According to PET-OMat-S (machine-learned potential), VCrTe3 (R-3) has a bulk modulus B0 of 48 GPa.

According to hybrid DFT (HSE06), Al4B24CN27 (P1) (remark: doubtful) has a theoretical largest energy gap near the Fermi level of 2.507 eV.

At the DFT (PBE) level, vanadium substituting for titanium in ZrTiNbN3 (I4mm) (1 in 5) shows a mean density of states in a window of roughly ±0.4 eV centred on EF of 0.413 states/eV per atom.

According to DFT (PBEsol), a (110)-oriented zinc-blende SiGe surface (5.9 Å film, hydrogen-capped) has an E_vac − E_CBM of 3.2 eV.

At the DFT (PBEsol) level, the (110) surface of eta-AuSn4 (Ccce) (5.7 Å film) shows an E_surf of 0.5 J m⁻².

According to LAK, neutral Va_N in In3NPAs (P3m1) (24-atom cell, from the pure elements) (remark: doubtful: it includes the strain energy of another functional's geometry) has a ΔEf of 0.5 eV.

At the DFT (PBE) level, Tl2Ga2SeTeS2 (Pma2) shows a hole effective mass (harmonic mean over directions) of 0.456 mₑ.

At the DFT (PBE) level, Zn_Li in Li2IrReO6 (R-3) (12.5% Zn) (remark: doubtful) shows a net magnetic moment of the simulation cell (spin only) of 0.298 μ_B and a max. atomic spin moment ms of 0.026 μ_B.

At the DFT (r2SCAN) level, Hf3ZrMn8 (P3m1) (remark: doubtful: a missing or small moment may come from starting with too little spin, or none) shows a mean density of states in a window of roughly ±0.4 eV centred on EF of 1.233 states/eV per atom.

According to r2SCAN+rVV10, a two-dimensional structure of alpha-lead monoxide (3 layers) has an E_vac − E_CBM of 2.4 eV.

At the HSE06@PBE level, a (010)-oriented In2AlP3 surface (Imm2) (18.2 Å film) shows an E_vac − E_CBM of 3.8 eV.

According to DFT (PBEsol), the (11-20) surface of SrLi4CTe (R3m) (10.6 Å film) (remark: doubtful: it includes the strain energy of another functional's geometry) has an E_surf of 0.3 J m⁻².

According to PBE+D3(BJ), SrCaF4 (P4/mmm) has a volume of 15 Å^3/atom.

At the DFT (PBE) level, Hf_Nb in Ta3NbC4 (Pm-3m) (1 in 4) shows a mean density of states in a window of roughly ±0.4 eV centred on EF of 0.330 states/eV per atom.

According to MACE-MPA-0 (machine-learned potential), Sc3SN2 (Immm) has a Voigt–Reuss–Hill shear modulus of 104.7 GPa, an E_Hill of 253.0 GPa, a maximum phonon frequency at Γ (simulation cell) of 477.7 1/cm, an enthalpy of mixing ΔH_mix from the Fm-3m end members ScS and ScN of 91.65 meV atom⁻¹, a polycrystalline Poisson's ratio ν (Hill average) of 0.208 and a polycrystalline longitudinal sound velocity of 8.365 km s⁻¹.

According to DFT (PBE), a two-dimensional structure of Bi6TeS5Se3 has an average nearest-neighbor distance of 2.858 angstrom, a thickness excluding van der Waals radii of 7.137 angstrom, an a of 7.144 angstrom, an average bond length from Te to its 3 closest atoms of 3.057 angstrom and an average bond length from S to its 3 closest atoms of 2.897 angstrom.

At the DFT (PBE) level, a neutral C interstitial in Zn2La (Fd-3m) (24-atom cell) shows a largest atomic shift in the host crystal of 0.275 angstrom.

According to DFT (PBE), the (010) surface of Ni2GeSi (P21/m) (3.4 Å film) has an average nearest-neighbor distance of 2.256 angstrom, a film thickness measured between the outermost atomic centers of 3.098 angstrom and a minimum nearest-neighbour distance of 2.213 angstrom.

According to DFT (PBE), Li2Zn2AsP (P-4m2) has a maximum phonon frequency at Γ (simulation cell) of 376.8 1/cm and an enthalpy of mixing ΔH_mix from the F-43m end members LiZnP and LiZnAs of 5.321 meV atom⁻¹.

At the DFT (PBEsol) level, a (010)-oriented Mg4Se3Te surface (Cm) (6.4 Å film) shows an E_surf of 0.5 J m⁻².

At the DFT-LDA level, chromium niobate (CrNbO4) (I-4m2) shows a magnetic moment of 0.5 Bohr magnetons per atom.

According to DFT (PBE), a (11-20)-oriented HfNbN2 surface (P-6m2) (7.6 Å film) has an E_vac − EF of 4.0 eV.

At the DFT (PBEsol) level, a (11-20)-oriented TiSiC2 surface (R3m) (4.8 Å film) shows an E_vac − E_CBM of 4.1 eV.

At the PW91 level, InGaNAs (R3m) shows a mean density of states in a window of roughly ±0.2 eV centred on EF of 0.299 states/eV per atom.

At the DFT (PBE) level, Sb substituting for Si (site 2 of 2) in NbSiC2 (Cm) (under +1.2% of biaxial strain in the (11-20) plane (on the ordered crystal's own axes), 12.5% Sb) shows a mean density of states in a window of roughly ±0.4 eV centred on EF of 0.318 states/eV per atom.

According to DFT (r2SCAN), Ni substituting for Co in CoSb3 (Im-3) (12.5% Ni) has a theoretical electronic gap between occupied and empty levels of 0.000 eV.

According to DFT (PBEsol), silicon dioxide (SiO2) (P6_222) (remark: doubtful: it includes the strain energy of another functional's geometry) has a formation energy from the elements of -2.9 eV atom⁻¹. Experimentally, SiO2 (alpha quartz, P3121) has a formation enthalpy of -910.94 kJ/mol.

According to DFT-LDA, Nb4TaN5 (Amm2) has a theoretical band gap of 0.0 eV.

At the DFT (PBE) level, the (010) surface of HfTiSi4 (Amm2) (5.4 Å film) shows an E_vac − EF of 4.5 eV.

According to DFT (PBE), Cr_V in vanadium monoxide (VO) (R-3m) (1 in 16) has an a of 3.201 angstrom, a lattice parameter c of 6.566 angstrom, an avg. dopant–NN distance (6 neighbors) of 2.182 angstrom and a lattice volume change on a per-atom basis of 0.472 %.

At the rev-vdW-DF2 level, BiSbSeTe2 (P2/m) shows a formation energy from the elements of -0.2 eV atom⁻¹.

At the DFT (PBE) level, a (110)-oriented NiCuAl2 surface (P4/mmm) (4.1 Å film) shows an E_vac − EF of 4.6 eV.